Simulation summary

| formula | space group | system | functional | remark | result |
|---|---|---|---|---|---|
| wurtzite AlN | P63mc | Si on Al's site next to a vacancy of Al, charge +1, spin 3/2, about C1 symmetry | r2SCAN on HSE06 geometries | the ground state is unsure | total spin population on the Al atoms 0.01 electrons; total spin population on the N atoms 2.99 electrons; total spin population on the Si atoms 0.00 electrons |
| alpha-Al2O3 | R-3c, No. 167 | point defect Os_{Al}, +2 charge state, S = 3/2, symmetry close to C3 | r2SCAN on HSE06 geometries | - | total spin population on the Al atoms 0.06 electrons; total spin population on the O atoms 0.96 electrons; total spin population on the Os atoms 1.98 electrons |